a collision-limit estimate on ωB97M(2)//PBE0-D3(BJ) predicts that the gas-phase reaction HfCl4(PH3) → HfCl4 + PH3 (remark: not checked against measurements) has an upper limit of log10 k∞ (k∞ in s⁻¹) at 200 °C of 12.3.

a collision-limit estimate on r2SCAN-D4//PBE0-D3(BJ) gives the gas-phase reaction Sn(SMe)4 → Sn(SMe)3 + SMe (remark: not checked against measurements) an upper limit of log10 k∞ (k∞ in s⁻¹) at 200 °C of -8.3, an upper limit of log10 k∞ (k∞ in s⁻¹) at 300 °C of -3.4 and an upper limit of log10 k∞ (k∞ in s⁻¹) at 400 °C of 0.1.

a collision-limit estimate on ωB97M(2)//PBE0-D3(BJ) predicts that the gas-phase reaction Zr(NMe2)4 → Zr(NMe2)3 + NMe2 (remark: not checked against measurements) has an upper limit of log10 k∞ (k∞ in s⁻¹) at 200 °C of -21.4, an upper limit of log10 k∞ (k∞ in s⁻¹) at 300 °C of -14.3 and an upper limit of log10 k∞ (k∞ in s⁻¹) at 400 °C of -9.3.

a collision-limit estimate on r2SCAN-D4//PBE0-D3(BJ) predicts that the gas-phase reaction TiEt2 → TiEt + Et (remark: not checked against measurements; a ground state's spin is unsure) has an upper limit of log10 k∞ (k∞ in s⁻¹) at 200 °C of -6.5, an upper limit of log10 k∞ (k∞ in s⁻¹) at 300 °C of -2.0 and an upper limit of log10 k∞ (k∞ in s⁻¹) at 400 °C of 1.2.

a collision-limit estimate on PBE0-D3(BJ) predicts that the gas-phase reaction GeCl3(O2CH) → GeCl3 + O2CH (remark: not checked against measurements) has an upper limit of log10 k∞ (k∞ in s⁻¹) at 200 °C of -18.5, an upper limit of log10 k∞ (k∞ in s⁻¹) at 300 °C of -11.9 and an upper limit of log10 k∞ (k∞ in s⁻¹) at 400 °C of -7.3.

a collision-limit estimate on PBE0-D3(BJ) predicts that the gas-phase reaction [Lu(OtBu)3]2 → 2 Lu(OtBu)3 (remark: not checked against measurements) has an upper limit of log10 k∞ (k∞ in s⁻¹) at 200 °C of -12.1, an upper limit of log10 k∞ (k∞ in s⁻¹) at 300 °C of -5.8 and an upper limit of log10 k∞ (k∞ in s⁻¹) at 400 °C of -1.4.

a collision-limit estimate on r2SCAN-D4//PBE0-D3(BJ) predicts that the gas-phase reaction Ru(PhEt)(tBu-dad) → Ru(tBu-dad) + PhEt (PhEt: ethylbenzene, tBu-dad: 1,4-di-tert-butyl-1,4-diazabutadiene) (remark: not checked against measurements; the program warned about an electronic state; a ground state's spin is unsure) has an upper limit of log10 k∞ (k∞ in s⁻¹) at 200 °C of -9.4, an upper limit of log10 k∞ (k∞ in s⁻¹) at 300 °C of -4.0 and an upper limit of log10 k∞ (k∞ in s⁻¹) at 400 °C of -0.3.

a collision-limit estimate on r2SCAN-D4//PBE0-D3(BJ) predicts that the gas-phase reaction Ru(vtms)(CO)4 → Ru(CO)4 + SiMe3(vinyl) (vtms: vinyltrimethylsilane) (remark: not checked against measurements) has an upper limit of log10 k∞ (k∞ in s⁻¹) at 200 °C of 5.6, an upper limit of log10 k∞ (k∞ in s⁻¹) at 300 °C of 8.2 and an upper limit of log10 k∞ (k∞ in s⁻¹) at 400 °C of 10.0.